compound; space group; method; states at the Fermi level per eV per atom of its element (Nb 4d); states at the Fermi level per eV per atom of its element (Fe 3d); states at the Fermi level per eV per atom of its element (Pt 5d)
NbFe4Pt; F-43m; r²SCAN; 0.53; 0.28; 0.13